Crystal, Symmetry, System, Functional, Formation energy per atom [eV/atom]
Hf3CN2, "C2/m, no. 12", C2/m order with 44% unlike pairs, r²SCAN, -1.78